Task: estimate the r²SCAN+rVV10//rev-vdW-DF2 result for Al(N(CH₃)₂)(CH₃)₂ adsorbed on the Al-terminated (110) surface of D0₂₃ ZrAl₃ (remark: the same calculation in rev-vdW-DF2 missed its lab check on binding energies; some starts fell apart, so it may be short-lived).
Answer: harmonic Gibbs free energy of adsorption at 10 Pa and 200 °C -0.67 eV, harmonic Gibbs free energy of adsorption at 10 Pa and 300 °C -0.36 eV and harmonic Gibbs free energy of adsorption at 10 Pa and 400 °C -0.05 eV

Q: What does RPBE//rev-vdW-DF2 give for CH3N(CH3)CH2CH2NCH2 adsorbed on Al-terminated NiAl(100) (remark: the same calculation in rev-vdW-DF2 missed its lab check on binding energies)?
A: The harmonic Gibbs free energy of adsorption at 10 Pa and 200 °C is -0.20 eV, the harmonic Gibbs free energy of adsorption at 10 Pa and 300 °C is 0.13 eV and the harmonic Gibbs free energy of adsorption at 10 Pa and 400 °C is 0.46 eV.

Q: What does optB88-vdW//rev-vdW-DF2 give for HCHO adsorbed on the Al/Cu-terminated (101) surface of θ-CuAl₂ (remark: the same calculation in rev-vdW-DF2 missed its lab check on binding energies)?
A: The harmonic Gibbs free energy of adsorption at 10 Pa and 200 °C is -0.37 eV, the harmonic Gibbs free energy of adsorption at 10 Pa and 300 °C is -0.11 eV and the harmonic Gibbs free energy of adsorption at 10 Pa and 400 °C is 0.15 eV.

Task: estimate the rev-vdW-DF2 result for Al(CH₂CHCH₂)(C₂H₅)₂ surface species on a Ni₂Al₃(10-11) slab with aluminum termination (remark: this method missed its lab check on binding energies).
Answer: harmonic Gibbs free energy of adsorption at 10 Pa and 200 °C -0.89 eV, harmonic Gibbs free energy of adsorption at 10 Pa and 300 °C -0.58 eV and harmonic Gibbs free energy of adsorption at 10 Pa and 400 °C -0.28 eV